PBE predicts that rhombohedral O8 Rb4 Th3 (R$\bar{3}$m, no. 166) has a volume per atom of 20.9 Å³/atom.
HSE06 predicts that monoclinic Ag1 Na1 O2 (C2/c, no. 15) has a computed smallest direct gap of 2.23 eV.
r2SCAN gives monoclinic Ge1 Li5 N3 (Cc, no. 9) a magnetic moment of 0.00 μB/atom.
r2SCAN+U predicts that CrMoO4 (Pc) has a max. atomic moment of 2.45 Bohr magnetons, a volume magnetization μ$_{0M}$ of 0.74 T and an energy of the lowest non-ferromagnetic order relative to the ferromagnetic state of 10 meV per magnetic atom.
r2SCAN gives Cr2CCl2 (P-3m1) an E$_f$ of -0.83 eV atom⁻¹.
r2SCAN+U gives Ag3CrO4 (Amm2) a computed bandgap of 0.13 eV.
r2SCAN predicts that monoclinic Cd1 Li4 O3 (Cm, no. 8) has a magnetic moment of 0.00 μB/atom.
r2SCAN predicts that monoclinic Li3 N3 O2 P2 (P2$_1$, no. 4) has a magnetic moment of 0.00 μB/atom.
r2SCAN predicts that orthorhombic ordered Cs$_{0.5}$Na$_{0.5}$F (Cmcm, no. 63) has a bulk modulus K of 29 GPa.
r2SCAN gives orthorhombic H1 Mn3 Ru1 (Cmcm, no. 63) a magnetic moment of 0.84 μB/atom.
r2SCAN+rVV10 gives tetragonal ordered Sr$_{0.5}$Ca$_{0.5}$O (I4$_1$/amd, no. 141) a mass density of 4.32 g/cm3, a ΔE vs. competing phases of 35 meV per atom and a cohesive energy of 5.59 eV atom⁻¹.
r2SCAN+U predicts that monoclinic Dy2 K1 Ni1 O5 (C2/m, no. 12) has a volume per atom of 13.1 Å³/atom.
r2SCAN gives cubic As12 La1 Re4 (Im$\bar{3}$, no. 204) a volume per atom of 19.4 Å³/atom.
r2SCAN+rVV10 predicts that tetragonal Mg1 Se3 Sn1 (P4$_2$/mnm, no. 136) has a mass density of 4.25 g/cm3, a ΔE vs. competing phases of 79 meV per atom and a cohesive energy of 3.45 eV atom⁻¹.
HSE06 predicts that MgBe2F6 (C2) has a computed smallest direct gap of 9.36 eV, a mass density of 1.66 g/cm3 and a ΔE vs. competing phases of 56 meV per atom.
r2SCAN+rVV10 gives rhombohedral ordered Rb$_{0.5}$Na$_{2.5}$As (R$\bar{3}$m, no. 166) a mass density of 2.62 g/cm3, a ΔE vs. competing phases of 15 meV per atom and a cohesive energy of 2.09 eV atom⁻¹.